Computed values

## alpha-HgI2 [P42/nmc]
r2SCAN+D3(BJ) results
unit-cell parameter a: 4.421 Å
length of lattice vector c: 12.56 Å
density ρ: 6.145 g/cm3
nearest-neighbor distance averaged over all atoms: 2.828 Å
average interlayer distance d: 6.283 Å
experiment: a = 4.356, c = 12.34 Å (red), density = 6.4 g/cm³ (300 K)

## Au1 Cu1 Hf2 Si4 [No. 115]
PBEsol results
unit-cell parameter a: 3.714 Å
length of lattice vector c: 9.020 Å

## RbPb2PBr2 [P-6m2]
r²SCAN results
unit-cell parameter a: 4.253 Å
length of lattice vector c: 12.50 Å

## Co1 Fe3 Ni1 Pd1 [No. 99], substitutional aluminum impurity at the iron site (AlFe) (site 5 of 6), 16.7% Al doping
PBEsol results
unit-cell parameter a: 2.655 Å
length of lattice vector c: 20.04 Å
average distance from the impurity site to the 12 nearest atoms: 2.525 Å
ΔV_atom/V_atom: 0.789 %

## CuAlCr4S8 [I-4m2], Co substituting for Cr, 1 in 8
PBE results
unit-cell parameter a: 7.012 Å
length of lattice vector c: 9.906 Å
average distance from the impurity site to the 6 nearest atoms: 2.320 Å
ΔV_atom/V_atom: -1.554 %

## Al4 Ga1 Sb5 [No. 160]
PBEsol results
unit-cell parameter a: 4.357 Å
length of lattice vector c: 53.27 Å
density ρ: 4.473 g/cm3
nearest-neighbor distance averaged over all atoms: 2.664 Å
shortest interatomic distance: 2.649 Å

## Bi2Sb2Se3Te3 [Cm], Zr substituting for Bi (next to 6 Se), 1 in 6
PBE+D3(BJ) results
unit-cell parameter a: 7.264 Å
length of lattice vector b: 4.193 Å
length of lattice vector c: 19.58 Å
average distance from the impurity site to the 6 nearest atoms: 2.744 Å
ΔV_atom/V_atom: -0.763 %

## Ba2 O6 Sn1 Zr1 [No. 123]
r²SCAN results
unit-cell parameter a: 4.182 Å
length of lattice vector c: 8.301 Å

## Mg1 Se2 Zn1 [No. 123]
PBE results
unit-cell parameter a: 3.845 Å
length of lattice vector c: 5.454 Å

## In2PAs [R3m], Si substituting for In (next to 4 As), 25% Si
r²SCAN results
unit-cell parameter a: 4.238 Å
length of lattice vector c: 39.60 Å
average distance from the impurity site to the 4 nearest atoms: 2.466 Å
ΔV_atom/V_atom: -5.311 %

## La2Zn17 [R-3m], Zr substituting for La, 1 in 4
r²SCAN results
unit-cell parameter a: 8.941 Å
length of lattice vector c: 13.05 Å
average distance from the impurity site to the 19 nearest atoms: 3.239 Å
ΔV_atom/V_atom: -2.614 %

## C1 N1 Ti4 [No. 65], substitutional tin impurity at the titanium site (SnTi) (next to 2 C and 1 N), 1 of 16 replaced
PBEsol results
unit-cell parameter a: 6.944 Å
length of lattice vector b: 7.152 Å
length of lattice vector c: 3.058 Å
average distance from the impurity site to the 3 nearest atoms: 2.321 Å
ΔV_atom/V_atom: 1.741 %

## Al1 In2 P3 [No. 164]
PBE results
unit-cell parameter a: 3.810 Å
length of lattice vector c: 9.333 Å

## Mg6 S7 Zn1 [No. 166]
PBEsol results
unit-cell parameter a: 3.647 Å
length of lattice vector c: 62.47 Å

## Ta1 Te4 W1 [No. 187]
rev-vdW-DF2 results
unit-cell parameter a: 3.618 Å
length of lattice vector c: 14.01 Å

## Cd1 Te2 Zn1 [No. 160]
r²SCAN results
unit-cell parameter a: 4.471 Å
length of lattice vector c: 44.14 Å

## Ge1 Sn1 [No. 156]
PBE results
unit-cell parameter a: 4.384 Å
length of lattice vector c: 10.85 Å

## Al1 Ga2 N3 [No. 36]
PBEsol results
unit-cell parameter a: 3.158 Å
length of lattice vector b: 16.39 Å
length of lattice vector c: 5.126 Å

## Si3 Sn1 [No. 156]
PBEsol results
unit-cell parameter a: 4.015 Å
length of lattice vector c: 6.671 Å
density ρ: 3.619 g/cm3
nearest-neighbor distance averaged over all atoms: 2.418 Å
average distance from Sn to its 4 nearest neighbors: 2.542 Å

## LiPd2Sn [Fm-3m], Au substituting for Li, 1 in 8
r²SCAN results
unit-cell parameter a: 6.319 Å
average distance from the impurity site to the 8 nearest atoms: 2.776 Å
ΔV_atom/V_atom: 1.171 %

## Mo3 Se8 Ta1, substitutional bismuth impurity at the molybdenum site (BiMo) (site 2 of 3) in a sheet, 1 of 9 replaced
r²SCAN results
unit-cell parameter a: 3.431 Å
length of lattice vector b: 11.82 Å
geometric thickness (center to center of the outermost atoms): 3.429 Å
average distance from the impurity site to the 6 nearest atoms: 2.804 Å
ΔA_atom/A_atom: 3.238 %

## W3Mo2 [Fmmm]
PBE results
unit-cell parameter a: 3.172 Å
length of lattice vector b: 4.486 Å
length of lattice vector c: 22.45 Å
density ρ: 15.45 g/cm3
nearest-neighbor distance averaged over all atoms: 2.742 Å
shortest interatomic distance: 2.736 Å

## Ge2 Si3 [No. 8], substitutional gallium impurity at the silicon site (GaSi) (site 3 of 6), 1 of 18 replaced
PBEsol results
unit-cell parameter a: 13.01 Å
length of lattice vector b: 3.913 Å
length of lattice vector c: 9.592 Å
average distance from the impurity site to the 4 nearest atoms: 2.416 Å
ΔV_atom/V_atom: 0.563 %

## C2 Nb1 Ta1 [No. 166], substitutional tungsten impurity at the niobium site (WNb), 1 of 7 replaced
PBEsol results
unit-cell parameter a: 3.139 Å
length of lattice vector c: 15.37 Å
average distance from the impurity site to the 6 nearest atoms: 2.208 Å
ΔV_atom/V_atom: -0.538 %